Compound, Symmetry, Functional, Magnetic moment per atom [μB per atom]
BiZn3O3F5, P21/m, r2SCAN+rVV10, 0.00
YFe3GaB, P6/mmm, r2SCAN, 0.00
Rh₂Ge, "Fm3̄m, No. 225", r2SCAN, 0.00
BaPtBi, "P6̄m2, No. 187", r2SCAN, 0.00
Li₂Mg₁₀N₃F₁₃, "I4/mmm, No. 139", r2SCAN+rVV10, 0.00
CuMg₃₁V₁₅WO₇₂, "P3, No. 143", r2SCAN, 0.00
Cs₂Cd₂O₃, "P2₁/c, No. 14", r2SCANh, 0.00
PdBe₄Zn, "F4̄3m, No. 216", r2SCAN, 0.00